Computed values

## bare Ni(111) substrate, ordered monolayer of the phosphonic acid C18H39O3P (R-PO(OH)2 → RPO3H* + ½ H2, R = octadecyl), grafting density 4.81 molecules/nm², 1 per simulation cell
optB88-vdW on rev-vdW-DF2 geometries results
remark: not checked against measurements; uncertain by about 0.2 μB
spin moment change Δm_s of the FM slab on coating: 0.2 μB per molecule